Calculated properties

According to HSE, Fe₄PdPt₄ (I4/mmm) (remark: doubtful: it includes the strain energy of another functional's geometry) has a formation energy of -0.4 eV per atom.
According to LDA, a neutral vacancy on the Al sublattice in YAlO₃ (R-3c) (periodic cell with 40 atoms) has a net spin moment of the cell of 2.999 μB and a largest spin moment on one atom of 0.343 μB.
According to PET-MAD-S 1.6 (machine-learned potential), a Li atom occupying a vanadium lattice site (7-fold site) in V₅S₄ (I4/m) (site fraction 1/15) has a substitution energy of -0.4 eV.
According to r²SCAN, a Cu atom occupying a Ge lattice site in α-PbO2-type GeO₂ (Pbcn) (site fraction 1/8) has a lattice constant a of 4.313 Å, a lattice constant b of 5.351 Å, a lattice constant c of 4.773 Å, a mean distance from the doped site to its 6 nearest neighbours of 1.933 Å and a change in volume per atom of 0.587 %.
At the r2SCAN+rVV10 level, a Zn atom occupying a Ga lattice site (7-fold site) in Ca₃Ni₃Ga₈ (P-1) (site fraction 1/16) shows a substitution energy of 0.4 eV.
According to r²SCAN, a neutral vacancy on the Ga sublattice (next to 1 Ga and 2 Si) in Ba₃Ga₄Si₂ (C2/m) (periodic cell with 27 atoms) has a density of states within about 0.4 eV of the Fermi level of 0.468 states/eV per atom.
At the HSE level, Ga substituting for B in Ta2FeB2 (P4/mbm) (1 in 12) shows a density of states within about 0.4 eV of the Fermi level of 0.221 states/eV per atom, a spin polarisation near the Fermi level of -6.67 %, a net spin moment of the cell of 13.8 μB and a largest spin moment on one atom of 2.841 μB.
At the PBEsol+U level, neutral Cu in an interstitial position in RbKTeF₆ (P3) (periodic cell with 27 atoms) shows a calculated gap between filled and empty levels of 1.177 eV.
At the HSE level, V substituting for Hf in Ba2YHfO6 (Fm-3m) (1 in 4) (remark: doubtful: the cell isn't fully relaxed) shows a substitution energy of 0.4 eV.
According to rev-vdW-DF2, a neutral vacancy on the Sn sublattice (next to 2 Si and 2 Sn) in Si₄GeSn₃ (Cmm2) (pure-element reservoirs, 32-atom supercell) (remark: doubtful: it includes the strain energy of another functional's geometry) has a formation energy of 1.3 eV.
According to PBEsol+DMFT, a neutral As interstitial in AgNi₂AsO₆ (R3) (periodic cell with 40 atoms) has a largest lasting moment of a d shell in the paramagnet of 1.891 μB and a largest instantaneous moment of a d shell of 1.925 μB.
At the PET-OMat-S (machine-learned potential) level, Ti6Mo2AlCo3 (Cmmm) shows a formation energy of -0.3 eV per atom.
At the HSEsol+SOC level, a (110)-oriented slab of Sc₃BC₃ (approximately 12 Å thick, indexed in the ordered unit cell, with Zr on the outermost Sc sites) shows a calculated band gap of 0.0 eV.
At the GGA-PBEsol level, the (100) surface of CoPtPdNi (I-4m2) (5.6 Å film) shows a net magnetic moment of 0.9 μB per atom.
At the r²SCAN level, a Cd atom occupying a Fe lattice site in L12 FePd₃ (site fraction 1/8) shows a substitution energy of -0.5 eV.
At the HSE level, neutral Ne in an interstitial position in Cs₂V₅O₁₃ (I4mm) (periodic cell with 40 atoms) (remark: doubtful) shows a calculated widest gap near the Fermi level of 2.208 eV.